First-principles data

amorphous In-Ga-Zn oxide (In:Ga:Zn = 3:2:1), Ga atom (bonded to 4 O; 2.40 Å from the defect) at an O vacancy holding two H (charge +2; as one H on metal and a hydroxyl; the missing O was bonded to 1 In, 1 Ga and 1 Zn; nearest metals Zn at 1.9 Å, Ga at 1.9 Å, In at 2.3 Å, Ga at 3.3 Å and In at 3.7 Å); DFT-r2SCAN (remark: such values missed their lab check; a learned potential made the glass); nuclear quadrupole coupling constant C_Q of ⁷¹Ga -19.6 MHz; asymmetry ηQ of the quadrupole coupling tensor 0.51
amorphous InGaZnO4 generated with a cooling rate of 3 K/ps, Ga atom (bonded to 4 O at 1.80 to 1.92 Å), melt-quench model no. 6, without defects; HSE06 on r²SCAN geometries (remark: such values missed their lab check; a learned potential made the glass); nuclear quadrupole coupling constant C_Q of ⁷¹Ga -24.1 MHz